crystal & space group & system & theory & remark & result \\
\hline
Li2NiIn & F-43m, #216 & (111) in-plane biaxial strain of +2.4% & DFT-LDA & - & density of states within about 0.2 eV of the Fermi level 0.459 states/eV per atom; mean Fermi velocity 6.799 10⁵ m/s; energy relative to the unstrained cell 8.325 meV/atom; mean in-plane stress, positive in tension 3.715 GPa \\
PtSe2 & P-3m1, #164 & with the lattice vectors of PtS2 & PBE+D3(BJ) & - & density of states within about 0.2 eV of the Fermi level 0.269 states/eV per atom \\
VMoSe2Te2 & P3m1 & - & PBE+D3(BJ) & doubtful & density of states within about 0.2 eV of the Fermi level 0.212 states/eV per atom; spin polarisation near the Fermi level -45.43 % \\
K2AgF4 & I4/mmm, #139 & (110) in-plane biaxial strain of -1.5% & DFT (r2SCAN) & - & density of states within about 0.2 eV of the Fermi level 0.381 states/eV per atom; energy relative to the unstrained cell 1.593 meV/atom; mean in-plane stress, positive in tension -0.757 GPa \\
TaNbSe5 & Pm & - & WC & - & density of states within about 0.2 eV of the Fermi level 0.603 states/eV per atom \\
LuPtGa2 & P4/mmm & - & DFT (PBEsol) & - & density of states within about 0.2 eV of the Fermi level 0.482 states/eV per atom; mean Fermi velocity 7.262 10⁵ m/s \\
NbWS2Se2 & P-6m2 & -1.5% uniaxial strain along [11-20] & PBE+D3(BJ) & - & density of states within about 0.2 eV of the Fermi level 0.494 states/eV per atom; energy relative to the unstrained cell 2.427 meV/atom; uniaxial stress, positive in tension -2.504 GPa \\
CoAl4 & I4/m, #87 & under uniaxial strain of +1.6% in the [001] direction & DFT-LDA & - & density of states within about 0.2 eV of the Fermi level 0.475 states/eV per atom \\
fcc Nb & - & - & RPBE & - & density of states within about 0.2 eV of the Fermi level 1.545 states/eV per atom; mean Fermi velocity 4.788 10⁵ m/s; energy relative to the bcc structure 311.4 meV/atom \\
simple cubic Bi & - & - & DFT (PBE) & - & density of states within about 0.2 eV of the Fermi level 0.551 states/eV per atom; mean Fermi velocity 17.01 10⁵ m/s \\
FePtPdNi & Pmmm & - & DFT (PBE) & - & density of states within about 0.2 eV of the Fermi level 0.841 states/eV per atom; mean Fermi velocity 3.271 10⁵ m/s; spin polarisation near the Fermi level -54.91 %; largest spin moment on one atom 3.150 μB \\
Fe6GeSi & P4/mmm, #123 & under biaxial strain of +2% in the (001) plane, other dimensions fixed & PW91 & - & density of states within about 0.2 eV of the Fermi level 0.776 states/eV per atom; spin polarisation near the Fermi level -50.29 %; largest spin moment on one atom 2.287 μB \\
Fe7Co & Cmmm, #65 & +3.6% [010]/[001] shear strain & DFT-LDA & - & density of states within about 0.2 eV of the Fermi level 0.974 states/eV per atom; spin polarisation near the Fermi level 16.15 %; largest spin moment on one atom 2.453 μB \\
Ni3HgC & Pm-3m & - & revPBE & - & density of states within about 0.2 eV of the Fermi level 0.811 states/eV per atom \\
CuO & P42/mmc, #131 & under biaxial strain of +2.4% in the (001) plane, other dimensions fixed & WC & - & density of states within about 0.2 eV of the Fermi level 0.535 states/eV per atom; mean Fermi velocity 3.103 10⁵ m/s; energy relative to the unstrained cell 10.99 meV/atom; mean in-plane stress, positive in tension 6.495 GPa \\
CdSnO2 & P4/nmm, #129 & - & DFT (PBE) & - & density of states within about 0.2 eV of the Fermi level 0.197 states/eV per atom \\